Cs2Cu2ZrSe4 (C222, orthorhombic) by r2SCAN+rVV10 -> distance to the next valence band 0.01 eV
C2H8I3N (Pccn, orthorhombic) by r2SCAN+rVV10 -> mean Bader basin volume (C) 10.4 Å³, mean Bader basin volume (H) 5.8 Å³, mean Bader basin volume (N) 10.2 Å³, mean Bader basin volume (I) 47.7 Å³
GeH3SCl3 (Cm, monoclinic) by r2SCAN+rVV10 -> mean electron mass 0.65 electron masses
SrPdGe (P21/c, monoclinic) by r²SCAN -> reflectance (450 nm) 44 %, reflectance (550 nm) 52 %, reflectance (633 nm) 53 %, reflectance (650 nm) 54 %
BaSrMgSe3 (Pnma) by r2SCAN+rVV10 -> bulk over shear modulus 1.82, longitudinal sound speed 4.03 km/s, transverse sound speed 2.27 km/s, mean sound speed 2.52 km/s, Debye temperature 244 K, minimum lattice thermal conductivity 0.50 W/(m K)
NaLi2YSb2 (P-3m1) by r²SCAN -> electron mass (in the ab plane) 0.39 m_e, electron mass (along c) 0.91 m_e
Sc7GaS5 (Cmcm, orthorhombic) by r²SCAN -> electrons per atom (filled shells, S 3p) 4.7, band centre from the Fermi level (filled shells, S 3p) -5.55 eV
Ta3MoSeS7 (R3m, rhombohedral) by r2SCAN+rVV10 -> shear modulus 33.6 GPa, Young's modulus 83.6 GPa, Poisson ratio 0.24, density 6.69 g/cm³, hydrostatic bulk modulus 39.6 GPa, universal anisotropy index 5.2